| Crystal | Symmetry | System | Functional | Calculated smallest direct gap [eV] |
|---|---|---|---|---|
| SnCdO2 | P4/nmm | at a pressure of 1 GPa | PBE+D3(BJ) | 1.320 |
| TaLi2SbO6 | R3 | - | HSE06+D3(BJ) | 4.978 |